Simulation summary

Task: estimate the r2SCAN+rVV10 with HSE06 band edges result for a tetragonal Hf$_{2}$Si(211)/rhombohedral Ba$_{2}$NF(10-14) Schottky contact (remark: this method failed a lab check: a barrier's change between two metals on one substrate).
Answer: electron barrier 0.03 eV and hole barrier 1.81 eV

Q: What does r2SCAN+rVV10 with HSE06 band edges give for Pm-3m MgPd(100) on Aea2 Si2CN4(100) (remark: this method failed a lab check: a barrier's change between two metals on one substrate)?
A: The electron barrier is 3.31 eV and the hole barrier is 2.46 eV.

Task: estimate the r2SCAN+rVV10 result for Fm-3m LaH2(111) on Fm-3m TiN(100).
Answer: work of separation 1.18 J/m², shortest distance across 1.92 Å and contact potential -0.25 eV

Task: estimate the r2SCAN with HSE06 band edges result for Ca on CdSe(000-1) (remark: this method failed a lab check: a barrier's change between two contacts on one III–V crystal; this method failed a lab check: a barrier's change between two nitrides or other such compounds on Si or Ge).
Answer: electron barrier 0.20 eV and hole barrier 1.22 eV

Task: estimate the DFT (r2SCAN) result for CoSi$_{2}$(110) contact to Si(110) with tin substituted for silicon at the interface (0.8×10¹⁴ atoms/cm²) (remark: an idealized interface; this method failed its lab check).
Answer: shift of the electron barrier (doped less clean) -0.02 eV

Q: What does DFT (r2SCAN) give for the interface between NiGe and Cd$_{2}$SeTe(110)?
A: The interface energy is 1.07 J/m².

Task: estimate the DFT (r2SCAN) result for the interface between Ta$_{5}$Si$_{3}$ and diamond(110).
Answer: interface energy 4.06 J/m²

Task: estimate the r2SCAN with HSE06 band edges result for the interface between RhSn$_{2}$ and 3C-SiC(110) (remark: this method failed its lab check).
Answer: electron barrier 0.57 eV and hole barrier 1.65 eV

Task: estimate the HSE06 with r2SCAN's spin-orbit shift result for InSe on BiOBr.
Answer: calculated lower sheet's gap 3.083 eV and calculated upper sheet's gap 2.388 eV

Q: What does r2SCAN+rVV10 give for Fm-3m Ir(100) on Fd-3m ZnCr2O4(100)?
A: The shortest distance across is 1.99 Å and the interface dipole is 0.58 eV.

Q: What does r2SCAN+rVV10 with HSE06 band edges give for a film of tetragonal Si$_{3}$Ge(112) [diamond structure (110)] on fluorite CaF$_{2}$(110)?
A: The valence offset (film less substrate) is 6.91 eV and the conduction offset (film less substrate) is -1.76 eV.

Task: estimate the r2SCAN+rVV10 result for Cu(001)/TiB(210).
Answer: work of separation 3.78 J/m², work of adhesion (at most twice the metal's surface energy) 3.78 J/m², contact angle 29 degrees and spacing 1.61 Å